Crystal & Case & Method & Remark & Result \\
\hline
clean TiN (100) facet & reaction Ru(tmm)(CO)3 → Ru(tmm)(CO)2* + CO* (Ru(tmm)(CO)3 = tricarbonyl(trimethylenemethane)ruthenium) at a full inhibitor layer of butylsilane (bound by SiH3(nBu) → SiC4H11* + ½ H2; 5.6 per nm²), 1.78 nm² of surface per supercell & optB88-vdW//r²SCAN+rVV10 & not checked against measurements; from a constrained structure, not a true saddle & transition-state energy (relative to the separated reactants) 5.46 eV; shift of the transition-state energy by the inhibitor (inhibited less uninhibited surface, each at its best site) 6.03 eV \\
W(110)-(2×1)-O (0.5 ML, threefold hollow sites) & reaction HfCl4 → HfCl3* + Cl* at a full inhibitor layer of (dimethylamino)trimethylsilane (bound by SiMe3(NMe2) → SiC3H9* + C2H6N*; 1.2 per nm²), less one molecule per cell,, 1.70 nm² of surface per supercell & r²SCAN+rVV10 & not checked against measurements & transition-state energy (relative to the separated reactants) -2.16 eV; activation barrier (from the adsorbed state) 0.10 eV; reaction energy (from the separated reactants to the adsorbed products) -2.27 eV \\
bare noncrystalline HfO2 & reaction HfCp(NMe2)3 → Hf(C5H5)(NMe2)2* + NMe2* (HfCp(NMe2)3 = (cyclopentadienyl)tris(dimethylamido)hafnium), 1.19 nm² of surface per supercell & HSE06-D3(BJ)//r²SCAN+rVV10 & r2SCAN+rVV10 missed its lab check on barriers; one patch of a glass that a learned potential made & transition-state energy (relative to the separated reactants) -3.04 eV \\
bare (111) face of iridium & reaction RuCp2 → Ru(C5H5)* + C5H5* (RuCp2 = bis(cyclopentadienyl)ruthenium), 1.02 nm² of surface per supercell & RPBE//r²SCAN+rVV10 & r2SCAN+rVV10 missed its lab check on barriers; from a constrained structure, not a true saddle & transition-state energy (relative to the separated reactants) 1.83 eV \\
bare (111) face of copper & reaction Ru(EtCp)2 → Ru(EtCp)* + EtCp* (Ru(EtCp)2 = bis(ethylcyclopentadienyl)ruthenium) at a full inhibitor layer of 1-hexene (bound by BuCHCH2 → C6H11* + ½ H2; 2.7 per nm²), less one molecule per cell,, 1.48 nm² of surface per supercell & r²SCAN+rVV10 & not checked against measurements; from a constrained structure, not a true saddle; the inhibitors move aside, over an unknown barrier & transition-state energy (relative to the separated reactants) 0.72 eV; activation barrier (from the adsorbed state) 1.97 eV \\
(0001)-oriented Ru with a (2×2) superstructure of hcp-bound O (one O per four surface Ru atoms) & reaction Ru(EtCp)2 → C14H17Ru* + H* (by C-H scission, on the surface's metal atoms; Ru(EtCp)2 = bis(ethylcyclopentadienyl)ruthenium) at a full inhibitor layer of butanethiol (bound by BuSH → C4H9S* + ½ H2; 5.7 per nm²), less one molecule per cell,, 1.76 nm² of surface per supercell & optB88-vdW//r²SCAN+rVV10 & not checked against measurements; an unconfirmed saddle; the reference layer relaxed to a lower form & transition-state energy (relative to the separated reactants) 1.16 eV; activation barrier (from the adsorbed state) 1.97 eV; shift of the transition-state energy by the inhibitor (inhibited less uninhibited surface, each at its best site) 2.10 eV \\
a-Si3N4 with 4.3 NH2/nm² and 4.3 NH/nm² & reaction Ru(tmm)(CO)3 → Ru(tmm)(CO)2* + CO (Ru(tmm)(CO)3 = tricarbonyl(trimethylenemethane)ruthenium) at a full inhibitor layer of 1,2-ethanedithiol (bound by ethanedithiol + NH2* → C2H5S2* + NH3; 3.4 per nm²), less one molecule per cell,, 1.16 nm² of surface per supercell & r²SCAN+rVV10 & not checked against measurements; an unconfirmed saddle; its edge-sharing tetrahedra may be unusually reactive; one patch of a glass that a learned potential made; the reference layer relaxed to a lower form; the slab has a lower form & transition-state energy (relative to the separated reactants) 1.37 eV; shift of the transition-state energy by the inhibitor (inhibited less uninhibited surface, each at its best site) 0.45 eV \\
disordered RuO2 layer on Ru(0001), with 3.8 OH per nm² (a model of ruthenium's native oxide) & reaction [C4H9S]* + MoCl5 → Cl* + [C4H9S]MoCl4 at a full inhibitor layer of butanethiol (bound by BuSH + OH* → C4H9S* + H2O; 3.8 per nm²), 1.57 nm² of surface per supercell & optB88-vdW//r²SCAN+rVV10 & not checked against measurements; an unconfirmed saddle; its electronic state is in doubt; one patch of a glass that a learned potential made & transition-state energy (relative to the separated reactants) -1.13 eV \\
clean WC(0001) (W-terminated) & reaction Hf(NEtMe)4 → C12H31HfN4* + H* (by C-H scission; Hf(NEtMe)4 = tetrakis(ethylmethylamido)hafnium), 0.88 nm² of surface per supercell & RPBE//r²SCAN+rVV10 & r2SCAN+rVV10 missed its lab check on barriers; crowded by its periodic images & transition-state energy (relative to the separated reactants) 0.93 eV \\
a-SiO2 with an OH site density of 4.1 sites/nm² & reaction Mo(MeCp)(CO)2(NO) → Mo(MeCp)(CO)(NO)* + CO (Mo(MeCp)(CO)2(NO) = dicarbonyl(methylcyclopentadienyl)(nitrosyl)molybdenum) at a full inhibitor layer of (dimethylamino)trimethylsilane (bound by SiMe3(NMe2) + H* → SiC3H9* + C2H7N; 2.8 per nm²), less one molecule per cell,, 1.45 nm² of surface per supercell & ωB97M-V//r²SCAN+rVV10 & not checked against measurements; an unconfirmed saddle; one patch of a glass that a learned potential made; the slab has a lower form & transition-state energy (relative to the separated reactants) 0.66 eV; activation barrier (from the adsorbed state) 1.45 eV; shift of the transition-state energy by the inhibitor (inhibited less uninhibited surface, each at its best site) 0.15 eV \\
clean NiAl (110) facet & reaction Ru(dmbd)(CO)3 → Ru(dmbd)(CO)2* + CO* (Ru(dmbd)(CO)3 = tricarbonyl(2,3-dimethylbutadiene)ruthenium), 0.92 nm² of surface per supercell & RPBE//r²SCAN+rVV10 & r2SCAN+rVV10 missed its lab check on barriers; a higher saddle may lie on the way & transition-state energy (relative to the separated reactants) 0.86 eV \\
a-Al2O3 with an OH site density of 7.2 sites/nm² & reaction MoCl5 → MoCl4* + Cl* at a full inhibitor layer of benzoic acid (bound by PhCOOH + OH* → C7H5O2* + H2O; 4.5 per nm²), less one molecule per cell,, 1.11 nm² of surface per supercell & r²SCAN+rVV10 & not checked against measurements; from a constrained structure, not a true saddle; one patch of a glass that a learned potential made; the slab has a lower form & transition-state energy (relative to the separated reactants) 0.48 eV; activation barrier (from the adsorbed state) 1.24 eV; shift of the transition-state energy by the inhibitor (inhibited less uninhibited surface, each at its best site) 2.24 eV \\
amorphous MoO3 with 4.1 OH per nm² (a model of molybdenum's native oxide), carrying the product of O-H* + MoCl5 → O-MoCl4* + HCl (with that O pulled off the surface) & reaction MoOCl4* + H2 → MoHCl4(OH)*, 1.46 nm² of surface per supercell & r²SCAN+rVV10 & not checked against measurements; from a constrained structure, not a true saddle; one patch of a glass that a learned potential made; the precursor's own reaction is doubtful & transition-state energy (relative to the separated reactants) 2.12 eV \\
Mo(110), with half a layer of O in threefold hollows (2×1) & reaction Hf(NMe2)4 → C8H23HfN4* + H* (by C-H scission, on the surface's metal atoms; Hf(NMe2)4 = tetrakis(dimethylamido)hafnium) at a full inhibitor layer of butanethiol (bound by BuSH → C4H9S* + ½ H2; 5.0 per nm²), 1.82 nm² cell & r²SCAN+rVV10 & not checked against measurements; a higher saddle may lie on the way; an unconfirmed saddle; its electronic state is in doubt & transition-state energy (relative to the separated reactants) 3.18 eV; activation barrier (from the adsorbed state) 3.90 eV; shift of the transition-state energy by the inhibitor (inhibited less uninhibited surface, each at its best site) 5.73 eV \\